First-principles data

## ScZrRuGa (P4mm), (110) face, 6.9 Å thick film
PBEsol results
workfunction: 4.13 eV

## MnO2 (I4/m), (110) surface, 13.7 Å film
HISS results
remark: not the ground state
magnetization M: 1.00 μ_B/atom

## Mg₂La₃Au₃Sn (Amm2), Ga on the Mg site (Ga_Mg), site fraction 1/8
HSE06 results
remark: doubtful: it includes the strain energy of another functional's geometry
substitutional energy: -0.18 eV

## USb₂O₆ (C2/m), neutral O-site vacancy (V_O) (next to 1 Sb), relative to the pure elements, supercell of 36 atoms
rVV10 results
E_form: 3.72 eV